First-principles data

| Formula | Space group | System | Functional | Calculated E_g [eV] | experiment |
|---|---|---|---|---|---|
| NiAs-type MoN | - | -1.5% strain applied along the [1-100] axis | DFT-PBEsol | 0.0 | unstrained MoN (phase not stated): band gap 0 eV (a metal, no gap) |
| GaAl2As3 | P3m1, #156 | biaxially strained by +2.4% in the (0001) plane | WC | 0.5 | - |